## interstitial molecular O2 in amorphous gallium zinc oxide (Ga:Zn = 1:2), site beside a cavity, triplet O2 when q = 0, no metal–O bond at either end
HISS results
remark: a learned potential made the glass; not checked against measurements, and a related check on crystals missed; one site in one model; includes a lasting rearrangement of the glass
effective correlation energy U: 0.29 eV